Calculated properties

* HfZrTi2O8 [I-4], neutral Ti vacancy (site 1 of 2), 24-atom cell: r²SCAN net spin moment of the cell 4 μB, largest spin moment on one atom 0.711 μB
* Zn2Sn3O8 [P63mc], neutral Zn vacancy (4-fold site), 26-atom cell: PBEsol net spin moment of the cell 2 μB, largest spin moment on one atom 0.360 μB
* Lu2TaNbO8 [P2], neutral Lu vacancy (site 2 of 2), 24-atom supercell: r²SCAN net spin moment of the cell 3 μB, largest spin moment on one atom 0.497 μB
* MgV2O6 [C2/m], neutral Mg-on-V antisite, 27-atom cell: BLYP net spin moment of the cell 1 μB, largest spin moment on one atom 0.899 μB
* MgO2 [Pa-3], neutral Mg vacancy, 24-atom cell: PBEsol net spin moment of the cell 2 μB, largest spin moment on one atom 0.172 μB
* MgZn3S4 [Pmm2], P on the S site (next to 2 Mg and 2 Zn), doped with 6.25% phosphorus and biaxially strained by +3% in the (001) plane: PBE (remark: doubtful: the moment doesn't fit the electron count, so bands are partly filled on this k-mesh) net spin moment of the cell 0.897 μB, largest spin moment on one atom 0.223 μB
* BiTe [P-3m1], neutral C interstitial defect, 36-atom supercell: PBE+D3(BJ) (remark: doubtful) net spin moment of the cell 0.009 μB, largest spin moment on one atom 0.002 μB
* CrSiTe3 [R-3], P on the Te site, 1 in every 18 substituted: PBE+D3(BJ) net spin moment of the cell 17 μB, largest spin moment on one atom 2.965 μB
* smithsonite (ZnCO3), Sb on the Zn site, 1 in every 6 substituted: PBE+D3(BJ) net spin moment of the cell 1 μB, largest spin moment on one atom 0.606 μB
* InAlP2 [P-4m2], Ge on the Al site, 1 in every 8 substituted: HSE06 (remark: doubtful) net spin moment of the cell 0.000 μB, largest spin moment on one atom 0.000 μB
* rock-salt ZnO, neutral Zn vacancy, 32-atom supercell: r²SCAN net spin moment of the cell 2 μB, largest spin moment on one atom 0.125 μB
* type-VIII clathrate Si, P substitutional (site 2 of 4), 2.17% P substitution: SCAN (remark: doubtful) net spin moment of the cell 0.001 μB, largest spin moment on one atom 0.000 μB
* K2Hg2BiSb [P-6m2], neutral Hg-on-Bi antisite, 24-atom supercell: PBE+D4 (remark: doubtful) net spin moment of the cell 0.000 μB, largest spin moment on one atom 0.000 μB
* monoclinic NaOH, F on the O site, 1 in every 8 substituted: LDA (remark: doubtful) net spin moment of the cell 0.125 μB, largest spin moment on one atom 0.008 μB
* GeSi2N4 [Pm], neutral N vacancy (site 2 of 8), 28-atom supercell: LDA net spin moment of the cell 0.939 μB, largest spin moment on one atom 0.162 μB
* Cd2Hg2Cl3I5 [Pmm2], neutral I interstitial, 24-atom cell: LDA (remark: doubtful) net spin moment of the cell 0.318 μB, largest spin moment on one atom 0.154 μB
* cubic BAs, neutral As vacancy, 32-atom supercell: optB86b-vdW net spin moment of the cell 0.994 μB, largest spin moment on one atom 0.097 μB
* MgZnO2 [C2/m], N on the O site (next to 3 Mg and 3 Zn), 1 in every 16 substituted: PBEsol net spin moment of the cell 1 μB, largest spin moment on one atom 0.279 μB
* InGaZnO4 [R3m], Cd on the Ga site, 1 in every 4 substituted: LDA (remark: doubtful: the moment doesn't fit the electron count, so bands are partly filled on this k-mesh) net spin moment of the cell 0.786 μB, largest spin moment on one atom 0.164 μB
* In2Al5P7 [Cm], neutral In vacancy (site 1 of 2), 42-atom cell: AM05 (remark: doubtful: the moment doesn't fit the electron count, so bands are partly filled on this k-mesh) net spin moment of the cell 1.217 μB, largest spin moment on one atom 0.171 μB
* Y2TaNbO8 [C2], Hf on the Y site (site 2 of 2), 1 in every 4 substituted: r²SCAN net spin moment of the cell 0.999 μB, largest spin moment on one atom 0.730 μB
* WMoS2Te2 [P-6m2], Cr on the Mo site, (0001) biaxial strain ε∥ = -1.6% (ordered-cell indexing), 1 of 4 sublattice sites: rVV10 (remark: doubtful) net spin moment of the cell 0.369 μB, largest spin moment on one atom 0.742 μB
* Zr4S2Se3Te3 [P3m1], neutral Se vacancy (site 3 of 3), 48-atom supercell: rVV10 (remark: doubtful) net spin moment of the cell 0.231 μB, largest spin moment on one atom 0.017 μB
* tetragonal BaTiO3 [P4mm], neutral Ba vacancy, 30-atom supercell: vdW-DF (remark: doubtful: the moment doesn't fit the electron count, so bands are partly filled on this k-mesh) net spin moment of the cell 1.478 μB, largest spin moment on one atom 0.144 μB
* SnGe13Si2 [P3m1], neutral Sn vacancy, 64-atom cell: PBE (remark: doubtful: the moment doesn't fit the electron count, so bands are partly filled on this k-mesh) net spin moment of the cell 1.633 μB, largest spin moment on one atom 0.132 μB
* InBF4 [Pnma], O substituting for F (site 3 of 3), 1 in 16: HSE06@PBE (remark: doubtful) net spin moment of the cell 1 μB
* AuCu2I3 [P3m1], neutral Cu vacancy (site 2 of 4), 36-atom supercell: PBEsol (remark: doubtful) net spin moment of the cell 0.480 μB, largest spin moment on one atom 0.052 μB
* LT-TiPtGe, neutral Ti-on-Pt antisite, 48-atom supercell: r²SCAN net spin moment of the cell 4 μB, largest spin moment on one atom 1.102 μB
* Ge3Si3N8 [Imm2], In substituting for Si (4-fold site), 1 in 6: revTPSS (remark: doubtful) net spin moment of the cell 0.238 μB, largest spin moment on one atom 0.034 μB
* CrFeO3 [R-3], neutral Cr-on-Fe antisite, 40-atom supercell: PBE net spin moment of the cell 14 μB, largest spin moment on one atom 3.771 μB
* Na2LiGaAs2 [Cmce], Ge substituting for As (site 1 of 2), 1 in 8: BLYP+D3 (remark: doubtful: the moment doesn't fit the electron count, so bands are partly filled on this k-mesh) net spin moment of the cell 0.552 μB, largest spin moment on one atom 0.202 μB
* InGa3Al2P6 [P1], neutral native P interstitial, 24-atom supercell: PBE (remark: doubtful) net spin moment of the cell 0.092 μB, largest spin moment on one atom 0.017 μB